compound, space group, case, theory, remark, result
Mg2TiGa, P4/mmm, -, HSE, -, mean density of states in a window of roughly ±0.2 eV centred on EF 0.427 states/eV per atom; average Fermi velocity 4.707 10⁵ m/s; modulus of rigidity (Hill average) 51.40 GPa; Young's modulus (Voigt–Reuss–Hill average) 125.7 GPa; C11 117.5 GPa; C12 71.69 GPa
CuPN2, I-42d, "+2.4% uniaxial strain along [001], other dimensions held", HSE, -, computed lowest direct band-gap energy E_dir 3.821 eV
SrLaAg₂Sb₂, "P3̄m1, trigonal", -, r²SCAN, -, "ρab (phonon-limited, 300 K) 64.80 μΩ·cm; c-axis resistivity due to electron-phonon scattering at 300 K 300.2 μΩ·cm; λe-ph 0.460; electronic mean free path ℓ at 300 K 3.814 nm"
Pb₃SnSTe₃, "R3m, rhombohedral", -, mTASK, doubtful, effective mass of electrons 0.17 m_0
InAlSe2, C2/m, on the lattice of InAlS2, r²SCAN, -, frequency of the lowest Γ-point optical mode (negative values denote imaginary frequencies) 39.85 1/cm
CaAgYZn, "P4mm, tetragonal", -, PET-OMat-S (machine-learned potential), -, modulus of rigidity (Hill average) 25.45 GPa; Young's modulus (Voigt–Reuss–Hill average) 64.26 GPa; C11 69.90 GPa; C12 34.28 GPa; C13 31.52 GPa; C33 71.16 GPa
TiSnO₄, "Cmmm, orthorhombic", -, GGA-PBEsol, without LO-TO splitting, highest-frequency Γ mode without LO–TO splitting 761 1/cm
Bi6WO12, R-3, +1.5% shear strain between [1-100] and [11-20], r²SCAN, -, total (electronic + ionic) dielectric constant 51
Ba₂Au₂CoO₂Se₂, "I4/mmm, tetragonal", -, HSE, doubtful: it relaxed to a cell whose proportions differ from the given one's by over 8%, formation energy -1.4 eV atom⁻¹
MgTiCu4In2, P4/mmm, -, GGA-PBEsol, -, formation energy -0.1 eV atom⁻¹
V₄Ga₂CN, "P3̄m1, trigonal", -, LAK, "doubtful: the average over energy may be far from the value at the Fermi level itself, and can even change the other way", mean density of states in a window of roughly ±0.2 eV centred on EF 0.574 states/eV per atom
MgAl₂ZrO₆, "P3̄m1, trigonal", -, HSE, -, computed lowest direct band-gap energy E_dir 3.244 eV